crystal & symmetry & system & functional & remark & result \\
\hline
α-GeSe & Pnma & Li on Ge's site & HSE06 + a hydrogenic model with r2SCAN's band mass & not checked against measurements & transition level above valence band (0/-1) 0.04 eV; transition level below conduction band (0/-1) 1.31 eV \\
bare α-Al2O3(0001) & - & reaction Al* + HCOOH(g) → Al(HCOO)* + H* (on O) at a top Al atom (originally bonded to 3 O), 1.37 nm² cell & HSE06-D3(BJ)//r2SCAN+rVV10 & not checked against measurements & reaction energy of the ligand's uptake -2.46 eV \\
m-HfO$_2$($\bar{1}$11) fluorinated to 18.3 F atoms/nm² & - & one impact of a neutral 5 eV F atom, incident along the normal, on a line that passes 1.14 Å from F 1.0 Å above the top and 1.30 Å from Hf 0.5 Å below the top, slab at 0 K & r2SCAN+rVV10 on r2SCAN geometries & not checked against measurements; one trajectory, not a mean & lasting energy change (of the relaxed slab holding the F and whatever left it, at rest, over the untouched slab and the free projectile) -1.14 eV \\
decomposition of chemisorbed or physisorbed AlFI$_3$ to surface-bound AlFI$_2$ and I on Al/Ir-terminated IrAl(110) & - & - & optB88-vdW//rev-vdW-DF2 & the same calculation in rev-vdW-DF2 missed its lab check; a bond is so stretched that an adsorbate may be little more than its pieces; the saddle has no imaginary mode on a rigid slab; the barrier may be too low, as DFT didn't follow the whole path & activation barrier from the adsorbed reactant 0.02 eV \\
manganese-containing Σ = 7 (321)[$\bar{1}$11] symmetrical tilt boundary in face-centred cubic Ir & - & solute coverage 1.21 atoms/nm² & DFT (PBEsol) & the same calculation in r2SCAN missed its lab check; the functionals disagree on the sign & segregation energy from its most stable site in bulk Ir (negative if bound) (most stable site) 0.03 eV \\
interstitial O in amorphous In-Zn oxide (In:Zn = 1:2) & - & at a site where it rests at charge 0 as a peroxide ion, with O bonded to In at 2.18 Å, In at 2.23 Å, In at 2.32 Å, and O bonded to Zn at 2.02 Å, Zn at 2.05 Å, Zn at 2.27 Å, Fermi level at the conduction band minimum, against ½O2 & HISS & a learned potential made the glass; not checked against measurements, and a related check on crystals missed; one site in one model; includes a lasting rearrangement of the glass & formation energy (charge 0) 0.60 eV \\
interstitial O at the coincidence interface of C54 TiSi2(001) with Si-terminated 3C-SiC(111) & - & one solute atom per 0.59 nm², matched at 3:7 surface cells, rotated by 10.7°, SiC strained by 1.6% and 1%, with a the shortest axis and c the longest & DFT (r2SCAN) & not checked against measurements; an idealized interface, with no sites tried inside the SiC; includes a transfer of charge that parted faces wouldn't have & free-surface segregation energy from an interstitial site in bulk TiSi2 (negative if bound) (solute on the SiC fracture surface) -2.65 eV \\
interstitial H in amorphous In-Ga-Zn oxide (In:Ga:Zn = 4:1:1) & - & charge -1, as a hydroxyl whose O is bonded to Zn at 2.17 Å, In at 2.21 Å, In at 2.40 Å, with the next O 1.87 Å from H & DFT (r2SCAN) & a learned potential made the glass; this method's wavenumbers just missed their lab check & harmonic O-H stretch wavenumber 3362 cm-1; O-H bond length 0.983 Å; Bader charge of H 0.60 e \\
layer of surface-bound SiH on (131)-oriented C54-TiSi$_2$ with silicon–titanium termination (unit cell with a < b < c) & - & in-plane cell area 1.11 nm² & optB88-vdW//rev-vdW-DF2 & not checked against measurements; at best metastable in rev-vdW-DF2 & mean formation energy per adsorbate (10.9 per nm², against SiH4(g) and H2(g)) -0.39 eV \\
amorphous mixed oxide of indium, gallium and zinc in the atomic proportions 3:2:1 & - & Ga atom (neighbours O at 1.79, 1.84, 1.87 and 1.87 Å; nearest metal Ga at 3.08 Å; 2.82 Å from the defect) at interstitial H (charge +1; as a hydroxyl; nearest metals Ga at 2.4 Å, In at 2.6 Å, Zn at 2.6 Å, Ga at 2.8 Å and In at 3.1 Å) & DFT (r2SCAN) & such values missed their lab check; a learned potential made the glass; the sign means little, as η is near 1 & quadrupole coupling C_Q of ⁷¹Ga -14.0 MHz; field-gradient asymmetry η 0.93 \\
near-interface N vacancy in SiO$_2$/Si$_3$N$_4$ & - & z = 6.2 Å into a-Si$_3$N$_4$ (z = 0 at interface 2), bonding neighbors: 3 Si & hybrid DFT (HSE06) & one site in one model & net spin moment (charge state -3) 0.00 μB; shortest distance across the vacancy, Si-Si (charge state -3) 2.53 Å \\
gas-phase reaction between TiBr$_4$ and SiCl$_2$ yielding the insertion product Ti(SiBrCl$_2$)Br$_3$ & - & - & ωB97X-D3(BJ) & - & Hirshfeld charge on the Ti in the product 0.26 e; Hirshfeld charge on the Si in the product 0.18 e \\
near-interface Ge dangling bond with two O and one Ge back-bonds at GeO$_2$ on Ge(001) (model 2) & - & 1.1 Å into the amorphous GeO2 from interface 1, total charge 0, reaction: Ge• + H2 → Ge-H + H & DFT (r2SCAN) & one path at one site in one model; the products have a lower arrangement; not checked against measurements & reverse barrier 0.04 eV; reaction energy (final less initial state) 1.29 eV \\
amorphous In-Ga-Zn oxide (In:Ga:Zn = 4:2:3) & - & O atom (bonded to 1 In and 2 Ga; 3.19 Å from the defect) at an O vacancy holding one H (charge -1; as H on metal; the missing O was bonded to 2 In and 1 Zn; nearest metals In at 1.7 Å, In at 2.1 Å, Zn at 2.1 Å, In at 3.4 Å and In at 3.5 Å) & LAK on r2SCAN geometries & such values missed their lab check; a learned potential made the glass; metals trap two of the electrons, and in HSE06 such forms are almost never as stable as charge +1 & quadrupole coupling C_Q of ¹⁷O 5.17 MHz \\
aqueous cleavage of the Si-H bond of Si(OSiH3)2(SiH3)-H (a cluster model of silicon's native oxide) by F⁻ & - & 3 additional explicit H₂O, etchant at 1 mol L⁻¹, associative reaction path & PBE0-D3(BJ)/SMD//B3LYP-D4 & this method missed its lab check & Gibbs energy of the reactant complex relative to the separated reactants (25 °C) 31.2 kJ/mol; Gibbs energy of the intermediate relative to the separated reactants (adduct, 25 °C) 29.0 kJ/mol; Gibbs energy of the second transition state relative to the separated reactants (Si-H breaks and H transfer, 25 °C) 65.1 kJ/mol; Gibbs energy of the product complex relative to the separated reactants (25 °C) -47.3 kJ/mol \\
Si(100)-2×1 with the dangling bond of every dimer atom saturated by one F & - & etch step (*Si)SnF3 + HF(g) → *SiH + SnF4(g) (HF breaking the last Sn-Si back bond; once the site has reacted with 2 F2; Sn in place of the reacting Si atom), simulation cell of 1.18 nm² & rev-vdW-DF2//r2SCAN+rVV10 & r2SCAN+rVV10 missed its lab check on barriers; may include the relief of strain in an etched pit & reverse barrier (from the adsorbed products) 1.05 eV \\